Calculated properties

- AlB3N2Sb2 (Pmm2): DFT (LDA) (remark: doubtful: it includes the strain energy of another functional's geometry) formation energy from the elements 0.14 eV per atom
- W2GeSi3 (Cm, monoclinic), under biaxial strain of -1.2% in the (001) plane: DFT-PBE average DOS within approximately ±0.2 eV of the Fermi level 0.121 states/eV per atom, strain energy per atom 6.379 meV/atom, average of the two in-plane principal stresses (tension taken as positive) -6.097 GPa
- In6Cr2PtO8 (R-3m): PBE+U cell volume per atom 15.8 Å³/atom
- Sr2CdAlBi4 (I-4m2), -4.5% biaxial strain in the (001) plane: PBE+D4 average DOS within approximately ±0.2 eV of the Fermi level 0.363 states/eV per atom
- Pb2Ge2Se2TeS (Pm, monoclinic): DFT-PBE hole eff. mass (directional harmonic avg.) 0.348 m0
- InGa3Se3S (P3m1, trigonal): r²SCAN+rVV10 formation energy from the elements -0.68 eV per atom
- Sc4GaN5 (C2/m, monoclinic): PET-MAD-S 1.6+D3(BJ) (machine-learned potential) (remark: without LO-TO splitting) maximum zone-center phonon frequency (no LO-TO splitting) 642 cm⁻¹
- InGaS2 (P-6m2): PBEsol+D3(BJ) (remark: doubtful: it includes the strain energy of another functional's geometry) formation energy from the elements -0.64 eV per atom
- BiSbTe3, 2D form: DFT-PBE lowest ω_opt(Γ) (< 0 if imaginary) 40.25 cm⁻¹
- Hf3Nb3Al2C4 (P3m1): DFT-PBE (remark: doubtful: it includes the strain energy of another functional's geometry) formation energy from the elements -0.72 eV per atom
- NbCo2Al (P4/mmm, tetragonal): DFT-PBEsol average DOS within approximately ±0.2 eV of the Fermi level 0.862 states/eV per atom, mean Fermi velocity ⟨vF⟩ 2.536 10⁵ m/s, spin polarization near the Fermi level -2.17 %, single-crystal elastic constant C11 316.7 GPa, single-crystal elastic constant C12 117.6 GPa, single-crystal elastic constant C13 163.9 GPa
- NaLi7O4 (Cm, monoclinic), under biaxial strain of +0.5% in the (010) plane: SevenNet-l3i5+D3(BJ) (machine-learned potential) cell volume per atom 8.7 Å³/atom
- In4Al2P3Sb3 (Cm, monoclinic): DFT-HSE06 calculated minimum direct band gap 0.820 eV
- copper germanium telluride (Cu2GeTe3) (Cc, monoclinic): DFT-PBE cell volume per atom 28.7 Å³/atom
- Hf2Si2SO7 (Cm): DFT-PBE cell volume per atom 12.6 Å³/atom
- zirconium(IV) selenide (ZrSe2), 2D form, uniaxial strain of +6% in the sheet plane, transverse to the shortest primitive vector, no Poisson relaxation: DFT-r2SCAN E_vac − E_CBM 5.11 eV
- Sr2TaSnO6 (P4/mmm, tetragonal): AM05 cell volume per atom 14.4 Å³/atom
- Cu4Mg4AsP3 (P-43m, cubic): DFT-PBEsol hole eff. mass (directional harmonic avg.) 0.154 m0
- GaAlNP (Pmm2, orthorhombic): DFT-PBE first-shell N bond distance (max.) 2.091 Å
- Li2SrGeS4 (I-42m), +1.6% biaxial strain in the (001) plane, other dimensions held: PBE+D3 hole eff. mass (directional harmonic avg.) 0.804 m0, strain energy per atom 3.743 meV/atom, average of the two in-plane principal stresses (tension taken as positive) 1.712 GPa
- Li2ClBr (P3m1, trigonal): revPBE+D3(BJ) static relative permittivity 4.5
- Ta2MoCo9 (R-3m, rhombohedral), +1.6% [0001] uniaxial strain, lateral dimensions fixed: DFT-PBEsol average DOS within approximately ±0.4 eV of the Fermi level 1.016 states/eV per atom, σ_uniaxial (tensile > 0) 8.020 GPa
- SrAl6ZrO12 (C2, monoclinic), biaxially strained by -3% in the (100) plane, cell otherwise fixed: HSE06@PBE calculated energy gap 5.74 eV
- CaCu5 (P6/mmm), +1.5% biaxial strain in the (0001) plane, other dimensions held: DFT (LDA) average DOS within approximately ±0.2 eV of the Fermi level 0.412 states/eV per atom
- ZrPCl (P3m1, trigonal), biaxially strained by +2.4% in the (0001) plane, cell otherwise fixed: DFT-HSE06 calculated energy gap 2.52 eV
- 1T-RhTe2 (P-3m1): r²SCAN+rVV10 average DOS within approximately ±0.2 eV of the Fermi level 0.537 states/eV per atom, mean Fermi velocity ⟨vF⟩ 6.170 10⁵ m/s
- Sr2OI2 (Cmmm, orthorhombic): DFT-r2SCAN (remark: doubtful) hole eff. mass (directional harmonic avg.) 0.569 m0
- Si4GeSn3 (Cmm2): rev-vdW-DF2 (remark: doubtful: it includes the strain energy of another functional's geometry) formation energy from the elements 0.15 eV per atom
- lutetium monosilicide (LuSi) (Cmcm, orthorhombic): DFT-r2SCAN (remark: doubtful) average DOS within approximately ±0.2 eV of the Fermi level 0.419 states/eV per atom, mean Fermi velocity ⟨vF⟩ 5.523 10⁵ m/s
- Mg2VFeO5 (C2, monoclinic): PBE+U cell volume per atom 10.9 Å³/atom
- Cr2MnSb3 (P-3m1, trigonal), under biaxial strain of -0.5% in the (0001) plane: DFT-r2SCAN magnetic moment 1.56 μB/atom
- Ti3Cu2Al2 (I4mm, tetragonal), under biaxial strain of -1.5% in the (001) plane: DFT-r2SCAN cell volume per atom 14.6 Å³/atom